Calculated properties

HSE06 gives a vanadium atom occupying a zirconium lattice site in monoclinic Ca2Zr3O8 (No. 12) (Wyck. 4h, x/a = 0, y/b = 0.26, z/c = 0.5) a (+1/0) level relative to the valence band maximum of 2.33 eV, a (+1/0) level's depth below the conduction band minimum of 3.07 eV, a (0/−1) level relative to the valence band maximum of 3.34 eV, a (0/−1) level's depth below the conduction band minimum of 2.06 eV, a (−1/−2) level relative to the valence band maximum of 4.72 eV and a (−1/−2) level's depth below the conduction band minimum of 0.68 eV.
HSE06 gives a boron atom occupying a nitrogen lattice site in wurtzite AlN (No. 186) a PL band width W(300 K) for hole capture by the -1 state of 0.60 eV.
r²SCAN+rVV10 with HSE06 band edges predicts that an iron atom occupying a zinc lattice site in orthorhombic Cd2ZnSe2S (No. 36) has a spectral width of the emission at T = 300 K (e⁻ capture, initial q = +1) of 0.26 eV.
r²SCAN+rVV10 gives one cadmium and one mercury atom with their lattice sites swapped in orthorhombic HgCdS2 (No. 33) (charge: 0) an energy cost of swapping two nearby atoms of -0.01 eV.
HSE06 predicts that the (10-10) surface plane of trigonal ZnNiPdF6 (No. 163) (half a layer of Pd2F4 termination above ZnNiF4, from the bulk band edges) has a conduction band minimum below the vacuum level of 5.05 eV.
r²SCAN predicts that the (10-10) surface plane of hexagonal Sc3IrZn3Ge2 (No. 189) (Sc termination above Ge) has a surface formation energy of 1.44 J m-2.
r²SCAN+rVV10 with HSE06 band edges gives Al vacancy in InAl3Sb4 (P-43m) (in the growth that favours it most) (remark: further charges may be stable) a charge-state -3 formation energy (EF at the VB maximum) of 4.41 eV.
r²SCAN+rVV10 gives orthorhombic NbSe3 (No. 63) an exfoliation energy normalised by in-plane area of 24.8 meV/Å², an exfoliation energy per atom of 57 meV/atom, an exfoliation energy from a more stable stacking of 26.8 meV/Å², a Fermi-level DOS of the isolated layer of 0.32 per eV per atom and a Φ_monolayer of 4.79 eV.
HSE06 predicts that tungsten interstitial migration in zinc blende ZnSe (q = +3, unpaired electrons: 3) has a 3D migration energy barrier Em of 1.57 eV.
r²SCAN+rVV10 predicts that the (10-14) surface of NaHoSe2 (R-3m) (ending in NaHoSe2 over NaHoSe2) (remark: 4f levels left out) has a scalar surface stress ½ Tr f (positive if tensile) of 0.6 N/m.
HSE06 predicts that a magnesium–chlorine defect pair (Mg_Zr–Cl_O) in monoclinic ZrO2 (No. 14) (remark: the host may rearrange around Cl_O–Mg_Zr(+1)) has a (+3/+1) level relative to the valence band maximum of 0.67 eV, a (+3/+1) level's depth below the conduction band minimum of 4.54 eV, a (+1/−1) level relative to the valence band maximum of 1.19 eV and a (+1/−1) level's depth below the conduction band minimum of 4.01 eV.
HSE06 gives the (001) surface plane of tetragonal Nb2Rh2GaSb (No. 122) (Nb2GaSb termination above 2 Rh, from the bulk band edges) an ionization potential (IP) of 4.72 eV.